Simulation summary

[r2SCAN] Ta6W5Ru in Immm: bulk modulus K = 263 GPa
[MACE-MPA-0 (machine-learned potential)] RuCu2Al4 in Cmmm: bulk modulus K = 141 GPa
[HSE06] AlLiAuSc in F-43m, no. 216: bulk modulus K = 98 GPa
[PBEsol] MnMgSe2 in P-4m2, no. 115: bulk modulus K = 52 GPa
[r2SCAN] Co3Al2B2 in Cmmm: bulk modulus K = 207 GPa
[r2SCAN] CdAlAsTe in R3m, on the lattice of CdAlSbTe: bulk modulus K = 29 GPa
[PET-MAD-S 1.6 (machine-learned potential)] MgZnLa2Sn2 in Immm: bulk modulus K = 49 GPa
[rVV10] CdI2-type SiS2 in P-3m1: bulk modulus K = 46 GPa
[r2SCAN] AgCoCaSi2 in I-4m2, no. 119: bulk modulus K = 97 GPa
[LDA] RuMn4Hf5 in P4/mmm, no. 123 (remark: doubtful): bulk modulus K = 184 GPa
[PET-OMat-S (machine-learned potential)] CsRbCa2P2 in P4mm: bulk modulus K = 22 GPa
[LDA] Ir3Fe in Pm-3m, no. 221 (remark: not the ground state; doubtful): bulk modulus K = 388 GPa
[PBEsol] AlZnHf2 in P4/mmm, no. 123: bulk modulus K = 118 GPa
[PBEsol] AlTi2Si2 in Immm, no. 71: bulk modulus K = 143 GPa
[r2SCAN] Fr2PdH4 in I4/mmm: bulk modulus K = 12 GPa
[MACE-MPA-0 (machine-learned potential)] InAgSeTe in R3m, no. 160: bulk modulus K = 41 GPa
[PET-OMat-S (machine-learned potential)] NiYKCl6 in P312, no. 149: bulk modulus K = 17 GPa
[PET-OMat-S (machine-learned potential)] AlNiTcTi in F-43m, no. 216: bulk modulus K = 176 GPa
[SevenNet-0 (machine-learned potential)] ordered Ni2Si0.5Ge0.5 in Pmn21, no. 31: bulk modulus K = 156 GPa
[Stillinger-Weber (force field)] Cd2Hg2SeTe3 in P3m1: bulk modulus K = 45 GPa
[SevenNet-l3i5 (machine-learned potential)] Mn2YB6 in Immm, no. 71: bulk modulus K = 217 GPa
[MACE-MPA-0 (machine-learned potential)] Al2Rh4FeMg in P4/mmm, no. 123: bulk modulus K = 186 GPa
[PBEsol] Zn4FeSc2Ge2 in I4/mmm, no. 139: bulk modulus K = 96 GPa
[r2SCAN] MgGeTeO6 in P312, no. 149, on the lattice of CdGeTeO6: bulk modulus K = 80 GPa
[r2SCAN+rVV10] ZrHfSnTe6 in P3m1: bulk modulus K = 27 GPa
[r2SCAN] IrIn4 in Im-3m: bulk modulus K = 85 GPa
[PET-OMat-S (machine-learned potential)] Ga7As6Sb in R3m, no. 160: bulk modulus K = 56 GPa
[MACE-MPA-0 (machine-learned potential)] SnSmO in P4/nmm, no. 129: bulk modulus K = 62 GPa
[r2SCAN] InCa in Pm-3m, no. 221, on the lattice of CaLi: bulk modulus K = 21 GPa
[rVV10] CdPI in Cmcm: bulk modulus K = 26 GPa
[MACE-MPA-0 (machine-learned potential)] GaCo3Mn2S8 in R-3m, no. 166 (remark: not the ground state): bulk modulus K = 66 GPa
[PBEsol] GaCd2LiSe4 in I-4, no. 82: bulk modulus K = 45 GPa